Calculated properties

Formula; Space group; System; Functional; Remark; Result
MnFe6Pt2Pd; P4mm; -; PET-OMat-S (machine-learned potential); without LO-TO splitting; highest phonon wavenumber at q = 0 (without LO–TO splitting) 268 cm-1
HgMg2SeTe2; P3m1; (0001)-plane biaxial strain: +2.4%; HSE06@PBE; -; calculated band gap E_g 1.13 eV